DFT results

At the optB86b-vdW level, an α-In2Se3 homobilayer (both tetrahedrally coordinated sides at the outer surfaces) switching from AbBcA BaCcB to AbBcA CbAaC by interlayer sliding (under a vertical pressure of 0.5 GPa, sites lettered from the bottom, anions in capitals) (remark: not checked against measurements; a layer's own planes slip at some shifts, so it may keep its form only by symmetry) shows a lattice constant (fixed at the lone layer's) of 4.047 Å, a change in the electrostatic potential step (vacuum above minus below) of -72.1 mV and a switchable 2D polarization (half the magnitude of the change in the vertical dipole per area) of 0.319 pC/m.
At the RPBE//r2SCAN+rVV10 level, initially bare NiAl(110), after adsorbing 1.1 S per nm² (0.92 nm² cell) (remark: r2SCAN+rVV10 missed its lab check on level shifts) shows a work function of 4.68 eV and a change in work function from the unmodified surface of 0.06 eV.
At the CCSD(T)//ωB97X-D3(BJ) level, the gas-phase EI fragmentation pathway RhF2Cl + e⁻ → RhF2 + Cl⁺ + 2e⁻ (remark: not checked against measurements) shows a thermochemical threshold energy at 0 K of 14.88 eV.
At the HSE06 (partly with r2SCAN force constants) + T-matrix and Boltzmann transport level, a tungsten-on-germanium substitution (W_Ge) in zinc blende Ge0.5Si0.5 (ordered model, neutral, 2 unpaired electrons) (remark: the same calculation in r2SCAN missed its lab check; leaves out scattering by the defect's spin or reorientation; from a small supercell, whose images affect the defect strongly; the real, disordered material conducts heat much less well) shows a threshold defect concentration (lowering the lattice thermal conductivity at 300 K by 10%) of 1.4e+18 cm⁻³ and a threshold defect concentration (lowering the lattice thermal conductivity at 300 K by 50%) of 3e+19 cm⁻³.
According to r2SCAN ΔSCF on r2SCAN+rVV10 geometries, a C atom (in C8H12Pt; bonded to H and 2 C, and to Ru of the surface; C-C 1.46 to 1.47 Å, C-surface Ru 2.33 Å) of reacted Pt(MeCp)Me3 (split into C8H12Pt (on Al and Ru), CH3 (on Al and Ru) and H (on Ru)) on bare RuAl(110) (coverage 1.00 per nm²) (remark: not checked against measurements; other products may be lower) has a core-level C 1s binding-energy shift (relative to C bonded to H, 2 C and Pt in gaseous Pt(MeCp)Me3, 1.41, 1.43 and 2.33 Å from its heavy neighbours, after adding the adsorbate-free surface's work function) of -1.86 eV, an initial-state part of the C 1s shift (relative to C bonded to H, 2 C and Pt in gaseous Pt(MeCp)Me3, 1.41, 1.43 and 2.33 Å from its heavy neighbours, after adding the adsorbate-free surface's work function) of 0.57 eV and a final-state (screening) part of the C 1s shift (relative to C bonded to H, 2 C and Pt in gaseous Pt(MeCp)Me3, 1.41, 1.43 and 2.33 Å from its heavy neighbours, after adding the adsorbate-free surface's work function) of -2.43 eV.
At the rev-vdW-DF2//PBE0-D3(BJ) level, the gas-phase reaction Ni(Me-amd)2 → Ni(Me-amd)(CH3) + CH3NCNCH3 (Me-amd: N,N'-dimethylacetamidinate) (remark: the same calculation in ωB97M-V missed its lab check on main-group barriers; the saddle lies below the separated products; a bond opens before this saddle, over an unknown barrier; the products need a change of spin) shows an activation enthalpy at 298 K (one step) of 183.8 kJ/mol.
At the HSE06 ΔSCF on r2SCAN+rVV10 geometries level, an N atom (in C4H13N2Si; bonded to 2 C and Si; one of 2 alike) of the adsorbed product of the step N-H* + SiH(NMe2)3 → N-SiH(NMe2)2* + HNMe2 on β-Si3N4 (0001) with surface densities of 6.0 nm⁻² for NH2 and 6.0 nm⁻² for NH (coverage 0.67 per nm²) (remark: not checked against measurements; the product may have lower forms) shows a core-level N 1s binding-energy shift (relative to N bonded to 2 C and Si in gaseous SiH(NMe2)3) of -1.13 eV.
According to RPBE//r2SCAN+rVV10, the reaction HCl(g) → HCl(surface, split or whole) on hydroxylated wurtzite ZnO(0001), with 5.6 bridging OH per nm², after adsorbing 7.4 HCl per nm² (1.08 nm² cell) (remark: not checked against measurements; a rebuilt layer, which a real surface needn't reach; the polar slab has an unscreened field) has a mean reaction energy (from zero up to this coverage) of -1.00 eV and a mean reaction energy (from 5.6 per nm² up to this coverage) of -0.07 eV.